Computed values

Compound	Space group	System	Method	Remark	Result
orthorhombic Ni₃Ag intermetallic	Cmmm, No. 65	-	PBE	-	magnetization M 0.38 Bohr magnetons per atom
ZrSSe	-	two-dimensional structure	MACE-MPA-0 (machine-learned potential)	without LO-TO splitting	highest optical phonon frequency at Γ 292 1/cm
cubic K₃PCl₆	Fm3̄m, No. 225	-	MACE-MPA-0 (machine-learned potential)	without LO-TO splitting	highest optical phonon frequency at Γ 280 1/cm
TaW3C2	P63/mmc	-	PBE	-	density of states N(E) averaged over approximately EF ± 0.4 eV 0.666 states/eV per atom